## α-AlF3(01-12) at the pentacoordinated surface site, reaction Al(hfac)3* → Al vacancy + Al(hfac)3(g) at a top Al atom (originally bonded to 5 F), surface unit cell of 1.92 nm²
r²SCAN+rVV10 results
remark: not checked against measurements; a state may be metastable
E_des(etch product): 3.52 eV

## fluorinated wz-ZnO(10-10), 11.9 F nm⁻², reaction Zn(SCH3)* + F* → Zn vacancy + ZnF(SCH3)(g) at a top Zn atom (originally bonded to 4 F and 1 O), surface unit cell of 1.34 nm²
ωB97M-V//r²SCAN+rVV10 results
remark: not checked against measurements; the surface is metastable, as it has a lower form
E_des(etch product): 3.02 eV

## chlorinated (-111) facet of m-HfO2 carrying 9.2 Cl per square nanometre, reaction Hf(dmae)* + 3 Cl* → Hf vacancy + HfCl3(dmae)(g) (dmae = 2-dimethylaminoethoxide) at a top Hf atom (originally bonded to 4 O and 3 Cl), surface unit cell of 1.31 nm²
rev-vdW-DF2//r²SCAN+rVV10 results
remark: not checked against measurements; includes the strain of a crowded layer; may include a rearrangement of the surface
E_des(etch product): 1.72 eV

## a-Al2O3 with 7.2 F/nm², reaction Al(Me2amd)* + 2 F* → Al vacancy + AlF2(Me2amd)(g) (Me2amd = N,N'-dimethylacetamidinate) at a top Al atom (originally bonded to 2 O and 2 F), surface unit cell of 1.11 nm²
rev-vdW-DF2//r²SCAN+rVV10 results
remark: not checked against measurements; one patch of a glass that a learned potential made; the surface is metastable, as it has a lower form
E_des(etch product): 2.68 eV

## fluorinated monoclinic HfO2(-111), with 18.3 F per nm², reaction Hf(HCOO)4* → Hf vacancy + Hf(HCOO)4(g) at a top Hf atom (originally bonded to already come out onto the surface, 6.3 Å from its site, and has 6 F), in a rebuilt form of the surface, 1.31 nm² cell
r²SCAN+rVV10 results
remark: not checked against measurements; the surface has many rebuilt forms, and lower ones may exist; the surface is metastable, as it has a lower form
E_des(etch product): 4.51 eV

## surface-fluorinated monoclinic ZrO2(-111) (F coverage: 18.0 atoms/nm²), reaction Zr(TMEDA)* + 4 F* → Zr vacancy + ZrF4(TMEDA)(g) (TMEDA = tetramethylethylenediamine) at a top Zr atom (originally bonded to already come out onto the surface, 6.4 Å from its site, and has 6 F), restructured surface, 1.33 nm² supercell
RPBE//r²SCAN+rVV10 results
remark: not checked against measurements; the surface has many rebuilt forms, and lower ones may exist; the surface is metastable, as it has a lower form
E_des(etch product): -0.34 eV

## MnCl2(10-14), reaction Mn* + 2 Cl* → Mn vacancy + MnCl2(g) at a top Mn atom (originally bonded to 5 Cl), 1.58 nm² cell
HSE06-D3(BJ)//r²SCAN+rVV10 results
remark: not checked against measurements
E_des(etch product): 3.01 eV

## (111) BaF2 surface, reaction Ba(acac)* + F* → Ba vacancy + BaF(acac)(g) at a top Ba atom (originally bonded to 7 F), surface unit cell of 1.48 nm²
RPBE//r²SCAN+rVV10 results
remark: not checked against measurements
E_des(etch product): 3.12 eV

## (10-14) NiCl2 surface, reaction Ni(OiPr)2* → Ni vacancy + Ni(OiPr)2(g) at a top Ni atom (originally bonded to 5 Cl), surface unit cell of 1.44 nm²
RPBE//r²SCAN+rVV10 results
remark: not checked against measurements
E_des(etch product): 0.11 eV

## (110) face of alpha-PdCl2, reaction Pd(NH3)* + 2 Cl* → Pd vacancy + PdCl2(NH3)(g) at a top Pd atom (originally bonded to 4 Cl), surface unit cell of 1.55 nm²
RPBE//r²SCAN+rVV10 results
remark: not checked against measurements
E_des(etch product): 1.52 eV

## ScF3(100) at its fivefold site, reaction Sc(Me2amd)3* → Sc vacancy + Sc(Me2amd)3(g) (Me2amd = N,N'-dimethylacetamidinate) at a top Sc atom (originally bonded to 5 F), 1.62 nm² cell
ωB97M-V//r²SCAN+rVV10 results
remark: not checked against measurements; a state may be metastable; includes a rearrangement of the surface; the vacancy's form may be peculiar to r2SCAN+rVV10
E_des(etch product): 4.54 eV

## fluorinated (110)-oriented rutile SnO2 with a surface fluorine concentration of 9.3 atoms nm⁻², reaction SnCl4* → Sn vacancy + SnCl4(g) at a top Sn atom (originally bonded to 5 O and 1 F), surface unit cell of 1.29 nm²
ωB97M-V//r²SCAN+rVV10 results
remark: not checked against measurements; a state may be metastable; sensitive to the slab's thickness; the last uptake includes an O atom's return to its site
E_des(etch product): 1.56 eV